Nb-Co-Ir-Al compound NbCoIrAl in F-43m by DFT-r2SCAN → wavelength (dip in reflectance) 560 nm, reflectance (dip in reflectance) 48 %
Ca2ZnSb in Amm2 by r2SCAN+rVV10 → wavelength (dip in reflectance) 430 nm, reflectance (dip in reflectance) 33 %
Sc8CP3Se4 in R-3m by DFT-r2SCAN → wavelength (dip in reflectance) 390 nm, reflectance (dip in reflectance) 30 %
Ba-Sr-Al-Sn compound Ba4SrAl5Sn in P-6m2 by DFT-r2SCAN → wavelength (dip in reflectance) 460 nm, reflectance (dip in reflectance) 47 %